DFT results

Zn$_{2}$HgSe$_{2}$Te in Cm by GW (G0W0@r2SCAN) => computed direct gap E$_{g}$,dir 1.326 eV
Rb$_{6}$Fe$_{2}$O$_{5}$ in Cm by PBEsol => computed direct gap E$_{g}$,dir 1.297 eV
Ga$_{2}$Al$_{4}$AsSb$_{5}$ in Pmm2 by optB88-vdW => computed direct gap E$_{g}$,dir 0.689 eV
auric chloride (AuCl$_{3}$) in P2$_{1}$/c, at 2 GPa by evGW0@r2SCAN => computed direct gap E$_{g}$,dir 3.369 eV